Relaxed structures from a DFT study of RuF5 adsorbed on Ru/Si-terminated CsCl-type RuSi(110) precovered with 4.1 I per nm²

They can include metastable forms and reference structures, such as a clean host or a free molecule. Learned potentials proposed many of the starting structures, and made any amorphous part.

A slab (F5I4Ru33Si32), relaxed in rev-vdW-DF2 with the first 32 atoms held:
74
Lattice="10.1525 0 0 -3.3842 9.5719 0 0 0 22.5" pbc="T T F"
Ru 0.846 1.196 6
Si 3.384 1.196 6
Ru 5.922 1.196 6
Si 8.46 1.196 6
Si 0 3.59 6
Ru 2.538 3.59 6
Si 5.076 3.59 6
Ru 7.614 3.59 6
Ru -0.846 5.982 6
Si 1.692 5.982 6
Ru 4.23 5.982 6
Si 6.768 5.982 6
Si -1.692 8.375 6
Ru 0.846 8.375 6
Si 3.384 8.375 6
Ru 5.922 8.375 6
Si 0 0 8.072
Ru 2.538 0 8.072
Si 5.076 0 8.072
Ru 7.614 0 8.072
Ru -0.846 2.393 8.072
Si 1.692 2.393 8.072
Ru 4.23 2.393 8.072
Si 6.768 2.393 8.072
Si -1.692 4.786 8.072
Ru 0.846 4.786 8.072
Si 3.384 4.786 8.072
Ru 5.922 4.786 8.072
Ru -2.538 7.179 8.072
Si 0 7.179 8.072
Ru 2.538 7.179 8.072
Si 5.076 7.179 8.072
Ru 0.858 1.206 10.09
Ru 5.908 1.181 10.068
Ru 2.593 3.56 10.121
Ru 7.621 3.607 10.097
Ru -0.853 5.974 10.07
Si 1.7 5.969 10.135
Ru 4.25 5.98 10.09
Si -1.694 8.383 10.134
Ru 0.851 8.358 10.072
Ru 5.876 8.414 10.1
Si 3.423 1.194 10.244
Si -0.003 3.565 10.17
Si 6.749 5.977 10.167
Si 3.369 8.399 10.235
Si 8.392 1.211 10.256
Si 5.115 3.531 10.267
Si 10.077 0.021 12.127
Ru 0.846 4.811 12.097
Ru 2.504 7.085 12.129
Si -0.015 7.152 12.131
Ru 7.584 7.244 12.088
Ru -0.893 9.515 12.129
Ru -0.818 2.413 12.175
Si 3.436 4.715 12.16
Si -1.663 4.824 12.171
Ru 5.949 4.849 12.196
Ru 7.554 0.019 12.269
Si 1.733 2.35 12.317
Ru 4.264 2.359 12.298
Si 5.029 7.23 12.295
Si 1.561 9.35 12.559
Si 7.038 2.782 12.855
F 1.467 9.107 14.336
F 7.617 0.036 14.404
Ru 5.973 1.224 14.362
F 4.286 2.359 14.427
I 2.004 5.683 14.518
I -1.418 8.122 14.54
F 7.14 2.919 14.607
I 0.241 2.155 14.743
I 5.678 5.838 14.755
F 5.941 1.145 16.25

A slab (F5I4Ru33Si32), relaxed in rev-vdW-DF2 with the first 32 atoms held:
74
Lattice="10.1525 0 0 -3.3842 9.5719 0 0 0 22.5" pbc="T T F"
Ru 0.846 1.196 6
Si 3.384 1.196 6
Ru 5.922 1.196 6
Si 8.46 1.196 6
Si 0 3.59 6
Ru 2.538 3.59 6
Si 5.076 3.59 6
Ru 7.614 3.59 6
Ru -0.846 5.982 6
Si 1.692 5.982 6
Ru 4.23 5.982 6
Si 6.768 5.982 6
Si -1.692 8.375 6
Ru 0.846 8.375 6
Si 3.384 8.375 6
Ru 5.922 8.375 6
Si 0 0 8.072
Ru 2.538 0 8.072
Si 5.076 0 8.072
Ru 7.614 0 8.072
Ru -0.846 2.393 8.072
Si 1.692 2.393 8.072
Ru 4.23 2.393 8.072
Si 6.768 2.393 8.072
Si -1.692 4.786 8.072
Ru 0.846 4.786 8.072
Si 3.384 4.786 8.072
Ru 5.922 4.786 8.072
Ru -2.538 7.179 8.072
Si 0 7.179 8.072
Ru 2.538 7.179 8.072
Si 5.076 7.179 8.072
Ru 0.873 1.161 10.124
Ru 5.89 1.234 10.138
Ru 2.515 3.602 10.101
Ru 7.621 3.596 10.055
Ru -0.834 5.971 10.071
Ru 4.207 5.984 10.094
Si 6.779 5.97 10.139
Ru 0.859 8.42 10.106
Ru 5.948 8.359 10.067
Si 3.383 1.203 10.228
Si 8.441 1.208 10.16
Si -0.014 3.592 10.184
Si 5.079 3.575 10.193
Si 1.646 6.011 10.236
Si -1.627 8.352 10.238
Si 3.389 8.377 10.181
Ru 9.216 2.365 12.133
Si -1.663 4.729 12.146
Ru 5.974 4.787 12.127
Ru 7.588 7.102 12.136
Ru 4.319 9.568 12.096
Si 1.589 2.4 12.183
Ru 4.137 2.484 12.205
Ru 0.822 4.771 12.204
Si 3.394 4.842 12.175
Ru 2.57 7.166 12.205
Si 5.042 7.178 12.168
Si -3.298 9.473 12.2
Si 1.804 9.512 12.195
Ru 2.558 0.013 12.276
Si 6.695 2.393 12.562
Si -0.138 7.05 12.841
F 6.417 2.008 14.241
Ru 4.56 0.85 14.308
F 3.785 2.712 14.274
F 2.694 0.168 14.423
I 9.327 0.847 14.533
F -0.367 7.085 14.453
I 6.391 6.162 14.562
I 2.503 8.09 14.802
I 1.187 4.239 14.851
F 4.863 1.019 16.192

A slab (F5I4Ru33Si32), relaxed in rev-vdW-DF2 with the first 32 atoms held:
74
Lattice="10.1525 0 0 -3.3842 9.5719 0 0 0 22.5" pbc="T T F"
Ru 0.846 1.196 6
Si 3.384 1.196 6
Ru 5.922 1.196 6
Si 8.46 1.196 6
Si 0 3.59 6
Ru 2.538 3.59 6
Si 5.076 3.59 6
Ru 7.614 3.59 6
Ru -0.846 5.982 6
Si 1.692 5.982 6
Ru 4.23 5.982 6
Si 6.768 5.982 6
Si -1.692 8.375 6
Ru 0.846 8.375 6
Si 3.384 8.375 6
Ru 5.922 8.375 6
Si 0 0 8.072
Ru 2.538 0 8.072
Si 5.076 0 8.072
Ru 7.614 0 8.072
Ru -0.846 2.393 8.072
Si 1.692 2.393 8.072
Ru 4.23 2.393 8.072
Si 6.768 2.393 8.072
Si -1.692 4.786 8.072
Ru 0.846 4.786 8.072
Si 3.384 4.786 8.072
Ru 5.922 4.786 8.072
Ru -2.538 7.179 8.072
Si 0 7.179 8.072
Ru 2.538 7.179 8.072
Si 5.076 7.179 8.072
Ru 0.827 8.363 10.032
Ru 0.821 1.22 10.11
Ru 5.924 1.183 10.084
Ru 2.533 3.575 10.103
Ru 7.636 3.6 10.109
Ru -0.857 5.966 10.079
Si 1.675 5.986 10.143
Ru 4.224 5.986 10.089
Si -1.681 8.388 10.145
Ru 5.914 8.385 10.071
Si 3.434 1.2 10.205
Si -0.025 3.559 10.233
Si 5.112 3.553 10.235
Si 6.777 5.994 10.154
Si 3.361 8.41 10.197
Si 8.409 1.209 10.291
Si 0.106 0.003 12.14
Ru 0.851 4.823 12.141
Si 3.373 4.798 12.104
Ru -2.484 7.216 12.107
Si -0.001 7.216 12.121
Ru 2.477 7.168 12.122
Ru -0.789 9.552 12.122
Ru 4.214 2.404 12.217
Si 8.443 4.748 12.197
Ru 5.932 4.872 12.159
Si 5.04 7.141 12.247
Ru 4.326 9.436 12.225
Ru 9.317 2.324 12.308
Si 1.682 2.439 12.359
Si 5.252 0.168 12.722
Si 6.485 2.771 13.08
F 4.869 9.028 14.309
F 5.532 0.187 14.438
Ru 7.49 1.244 14.501
F 9.278 2.099 14.482
I -1.974 8.663 14.535
I 1.304 6.218 14.565
I 5.343 5.945 14.689
I 3.075 2.594 14.776
F 6.624 3.13 14.804
F 7.282 1.02 16.374

A slab (F5I4Ru33Si32), relaxed in rev-vdW-DF2 with the first 32 atoms held:
74
Lattice="10.1525 0 0 -3.3842 9.5719 0 0 0 22.5" pbc="T T F"
Ru 0.846 1.196 6
Si 3.384 1.196 6
Ru 5.922 1.196 6
Si 8.46 1.196 6
Si 0 3.59 6
Ru 2.538 3.59 6
Si 5.076 3.59 6
Ru 7.614 3.59 6
Ru -0.846 5.982 6
Si 1.692 5.982 6
Ru 4.23 5.982 6
Si 6.768 5.982 6
Si -1.692 8.375 6
Ru 0.846 8.375 6
Si 3.384 8.375 6
Ru 5.922 8.375 6
Si 0 0 8.072
Ru 2.538 0 8.072
Si 5.076 0 8.072
Ru 7.614 0 8.072
Ru -0.846 2.393 8.072
Si 1.692 2.393 8.072
Ru 4.23 2.393 8.072
Si 6.768 2.393 8.072
Si -1.692 4.786 8.072
Ru 0.846 4.786 8.072
Si 3.384 4.786 8.072
Ru 5.922 4.786 8.072
Ru -2.538 7.179 8.072
Si 0 7.179 8.072
Ru 2.538 7.179 8.072
Si 5.076 7.179 8.072
Ru 0.834 8.362 10.043
Ru 0.835 1.204 10.101
Ru 5.945 1.201 10.109
Ru 2.517 3.589 10.081
Ru -0.872 5.967 10.095
Ru 4.225 5.986 10.121
Ru 5.917 8.373 10.076
Si 3.403 1.178 10.193
Si 8.458 1.191 10.213
Si -0.004 3.577 10.208
Si 5.062 3.601 10.18
Ru 7.635 3.557 10.151
Si 1.692 6.002 10.169
Si 6.765 5.97 10.185
Si -1.68 8.371 10.157
Si 3.359 8.413 10.198
Ru 4.172 2.384 12.139
Ru 0.859 4.806 12.138
Ru 5.912 4.804 12.14
Ru -2.51 7.217 12.138
Ru 2.502 7.27 12.141
Ru -0.798 9.51 12.137
Si 0.085 0.037 12.17
Si 6.619 2.427 12.217
Si 3.35 4.8 12.199
Si 0.052 7.186 12.199
Si 5.13 7.178 12.188
Ru 4.323 9.516 12.196
Ru -0.783 2.366 12.253
Si -1.675 4.846 12.254
Si 1.704 2.445 12.362
Si 5.141 0.078 12.712
Ru 7.411 1.652 14.278
F 6.738 3.604 14.327
F 4.738 9.363 14.319
F 5.513 0.397 14.352
F 9.232 2.366 14.388
I -2.171 8.617 14.544
I 3.828 6.45 14.575
I 3.141 2.527 14.752
I 0.16 5.339 14.764
F 7.047 1.688 16.137

A slab (I4Ru32Si32), relaxed in rev-vdW-DF2 with the first 32 atoms held:
68
Lattice="10.1525 0 0 -3.3842 9.5719 0 0 0 22.5" pbc="T T F"
Ru 0.846 1.196 6
Si 3.384 1.196 6
Ru 5.922 1.196 6
Si 8.46 1.196 6
Si 0 3.59 6
Ru 2.538 3.59 6
Si 5.076 3.59 6
Ru 7.614 3.59 6
Ru -0.846 5.982 6
Si 1.692 5.982 6
Ru 4.23 5.982 6
Si 6.768 5.982 6
Si -1.692 8.375 6
Ru 0.846 8.375 6
Si 3.384 8.375 6
Ru 5.922 8.375 6
Si 0 0 8.072
Ru 2.538 0 8.072
Si 5.076 0 8.072
Ru 7.614 0 8.072
Ru -0.846 2.393 8.072
Si 1.692 2.393 8.072
Ru 4.23 2.393 8.072
Si 6.768 2.393 8.072
Si -1.692 4.786 8.072
Ru 0.846 4.786 8.072
Si 3.384 4.786 8.072
Ru 5.922 4.786 8.072
Ru -2.538 7.179 8.072
Si 0 7.179 8.072
Ru 2.538 7.179 8.072
Si 5.076 7.179 8.072
Ru 0.854 1.202 10.108
Ru 5.919 1.187 10.108
Ru 2.535 3.58 10.108
Ru 7.622 3.595 10.108
Ru -0.849 5.973 10.108
Ru 4.238 5.988 10.108
Ru 0.854 8.381 10.108
Ru 5.919 8.366 10.108
Si 3.386 1.194 10.212
Si 8.463 1.194 10.166
Si 0.002 3.588 10.212
Si 5.079 3.587 10.166
Si 1.695 5.98 10.166
Si 6.77 5.98 10.213
Si -1.689 8.373 10.166
Si 3.387 8.373 10.213
Si 0.002 -0.001 12.151
Ru 7.626 0.046 12.173
Ru 4.24 2.437 12.173
Si 6.769 2.39 12.152
Ru 9.267 2.367 12.173
Ru 0.857 4.832 12.172
Si 3.385 4.783 12.151
Ru 5.882 4.759 12.172
Ru -2.527 7.225 12.172
Si 0.003 7.178 12.151
Ru 2.499 7.153 12.173
Ru -0.885 9.547 12.173
Si 5.075 0 12.252
Si 1.69 2.394 12.252
Si 8.459 4.786 12.25
Si 5.076 7.179 12.251
I 8.766 0.98 14.622
I 5.382 3.373 14.622
I 1.998 5.766 14.622
I -1.387 8.157 14.621
